First-principles data

formula	symmetry	case	functional	remark	result
Pt5Cu7	Cm	-	vdW-DF-C09	-	N(E) within ~0.4 eV of E<sub>F</sub> 0.632 states/eV per atom
Pt<sub>2</sub>Ni<sub>3</sub>TiAl<sub>6</sub>	Amm2	-	DFT-PBEsol	doubtful: the average over energy may be far from the value at the Fermi level itself, and can even change the other way	N(E) within ~0.4 eV of E<sub>F</sub> 0.477 states/eV per atom
CaV<sub>4</sub>O<sub>10</sub>	Pmm2	treated as non-magnetic	DFT (r2SCAN)	-	N(E) within ~0.4 eV of E<sub>F</sub> 0.433 states/eV per atom; relative energy vs. FM start 117.3 meV per V atom
Ti<sub>8</sub>SnGeN<sub>4</sub>O<sub>2</sub>	Imm2	-	DFT-PBEsol	-	N(E) within ~0.4 eV of E<sub>F</sub> 0.502 states/eV per atom
In<sub>5</sub>GaP<sub>2</sub>As<sub>4</sub>	P4mm	under 3 GPa	WC	-	N(E) within ~0.4 eV of E<sub>F</sub> 0.468 states/eV per atom
TaNb<sub>2</sub>Ni<sub>2</sub>Al<sub>7</sub>	Cm	uniaxial strain ∥ [010]: +3%, transverse dimensions constant	hybrid DFT (HSE06)	-	N(E) within ~0.4 eV of E<sub>F</sub> 0.393 states/eV per atom
WMo2CrC4	Cm	-	DFT (LDA)	-	N(E) within ~0.4 eV of E<sub>F</sub> 0.262 states/eV per atom
La<sub>4</sub>AsS<sub>7</sub>	P-4m2	-	DFT-PBEsol	-	N(E) within ~0.4 eV of E<sub>F</sub> 0.183 states/eV per atom
Fe<sub>7</sub>Pd<sub>9</sub>	I4/mmm	-	DFT-PBEsol	not the ground state	N(E) within ~0.4 eV of E<sub>F</sub> 1.503 states/eV per atom; spin polarisation of the electronic states near the Fermi level -13.00 %; maximum atom-resolved spin moment 2.969 μ_B
Fe3B	I-42m	-	DFT (LDA)	-	N(E) within ~0.4 eV of E<sub>F</sub> 1.132 states/eV per atom; spin polarisation of the electronic states near the Fermi level 5.59 %; maximum atom-resolved spin moment 1.585 μ_B
Hf<sub>2</sub>CoPd<sub>9</sub>	P4/mmm	-	BEEF-vdW	-	N(E) within ~0.4 eV of E<sub>F</sub> 0.621 states/eV per atom; spin polarisation of the electronic states near the Fermi level -36.42 %; maximum atom-resolved spin moment 2.199 μ_B
Y<sub>4</sub>ZnPdAu<sub>2</sub>Al<sub>8</sub>	Cm	-3% uniaxial deformation along [001]	DFT-PBEsol	-	N(E) within ~0.4 eV of E<sub>F</sub> 0.363 states/eV per atom; strain energy per atom 8.632 meV/atom; uniaxial stress (+ tensile, − compressive) -5.077 GPa
TiMnFe2Ir2Al2	P-4m2	P-4m2 order with 67% unlike pairs	DFT (r2SCAN)	doubtful: the cells may be in different spin or electronic states, so their differences needn't come from the stated change	N(E) within ~0.4 eV of E<sub>F</sub> 0.455 states/eV per atom; spin polarisation of the electronic states near the Fermi level 6.86 %
Cu<sub>7</sub>S<sub>5</sub>SeTe	R3m	-	MS-PBEl	-	N(E) within ~0.4 eV of E<sub>F</sub> 0.764 states/eV per atom
Fe<sub>3</sub>Pd<sub>8</sub>	C2/m	-	DFT (LDA)	-	N(E) within ~0.4 eV of E<sub>F</sub> 0.982 states/eV per atom; spin polarisation of the electronic states near the Fermi level -35.84 %; maximum atom-resolved spin moment 3.142 μ_B
B<sub>3</sub>Al<sub>3</sub>As<sub>2</sub>Sb<sub>4</sub>	P3m1	-	DFT (r2SCAN)	-	N(E) within ~0.4 eV of E<sub>F</sub> 0.153 states/eV per atom; G<sub>VRH</sub> 38.30 GPa; Hill-averaged Young's modulus 97.17 GPa; single-crystal elastic constant C11 107.2 GPa; single-crystal elastic constant C12 45.03 GPa; single-crystal elastic constant C13 35.17 GPa